DFT results

| formula | space group | system | method | enthalpy of formation [eV per atom] | observed |
|---|---|---|---|---|---|
| Y$_2$Cu$_3$As$_4$ | P4/nmm, no. 129 | - | r²SCAN+rVV10 | -0.84 | - |
| La2InAl | Fm-3m | - | r2SCAN | -0.50 | - |
| Cs$_2$LaF$_5$ | Pnma, no. 62 | - | r2SCAN | -3.71 | - |
| Pb$_3$O$_2$ | Cmme, no. 67 | - | r²SCAN+rVV10 | -0.90 | - |
| Fe3C | P6322 | - | r2SCAN | 0.15 | Fe3C (Pnma): formation enthalpy 25.2 kJ/mol (298 K) |
| Sc$_2$NbO$_5$ | Pbcn, no. 60 | - | r2SCAN | -3.41 | - |
| Mg4In2O6(O2) | P-1 | - | r2SCAN | -2.24 | - |
| ScW$_2$N$_5$ | P$\bar{1}$, no. 2 | - | r2SCAN | -0.83 | - |
| Ba$_3$V$_4$Ag$_3$ | C2/m, no. 12 | treated as non-magnetic | r2SCAN | -0.10 | - |
| Ca$_2$GaSnN$_3$ | P2$_1$/m, no. 11 | - | r2SCAN | -0.73 | - |
| FeNi$_3$Ge$_4$ | Pm, no. 6 | - | r2SCAN | -0.17 | - |
| rutile FeO$_2$ | - | - | r²SCANh | -1.40 | - |
| NiAs-type VTe | - | - | r²SCAN+rVV10 | -0.63 | - |
| YIrB | I4$_1$md, no. 109 | - | r2SCAN | -0.74 | - |
| Co2PdS4 | R3m | - | PBEsol | -0.49 | - |
| Nb3GaC | Cmcm | - | r2SCAN | -0.58 | - |
| LiFeAsO$_4$ | C222$_1$, no. 20 | - | r²SCAN+U | -1.75 | - |
| Sr$_5$Ca$_2$Hf$_7$(BO$_3$)$_{14}$ | R3, no. 146 | - | PBE0 | -3.09 | - |
| Nb$_2$OTe$_2$ | P4/mmm, no. 123 | - | r²SCAN+rVV10 | -1.10 | - |
| Mn$_3$BC | Cmcm, no. 63 | - | r2SCAN | -0.17 | - |
| α-BBO (BaB$_2$O$_4$) | - | - | r²SCAN+rVV10 | -2.92 | - |
| BiGaO$_2$(CO$_3$) | Cmcm, no. 63 | - | r²SCAN+rVV10 | -1.54 | - |
| Ta$_2$O$_4$(CO$_3$) | P2$_1$/c, no. 14 | - | r²SCAN+rVV10 | -2.62 | - |
| AsS | C2/m, no. 12 | - | r²SCAN+rVV10 | -0.10 | AsS (realgar (β)): formation enthalpy -33.6 kJ/mol, or -0.174 eV/atom (298 K) |
| Fe$_4$Be$_{23}$B$_4$ | R$\bar{3}$m, no. 166 | - | r2SCAN | -0.07 | - |
| Sb5B24O2N22Br6F | P1 | - | rev-vdW-DF2 | -1.24 | - |
| Sn$_3$VO$_5$ | P4mm, no. 99 | - | r²SCAN+U+rVV10 | -1.79 | - |
| SrY$_2$F$_8$ | C2/m, no. 12 | - | r²SCAN+rVV10 | -4.46 | - |
| ZnIn2P2Te | Pmn21 | - | r²SCAN+rVV10 | -0.41 | - |
| Mg2CrTiN4 | C2/m | - | r2SCAN | -1.20 | - |
| Nb$_5$N$_4$ | Cm, no. 8 | - | r2SCAN | -1.09 | - |
| NbN$_2$ | C2/m, no. 12 | - | r2SCAN | -0.82 | - |